| Crystal | Symmetry | Functional | Result |
|---|---|---|---|
| InBP2 | No. 156 | DFT-PBE | near-Fermi-level density of states (DOS, window half-width ≈ 0.2 eV) 0.105 states/eV per atom |
| GaAl2P2As | Cm | DFT-PBEsol | average ε_∞ 9.554; n_avg (long-wavelength limit, mean over directions) 3.091 |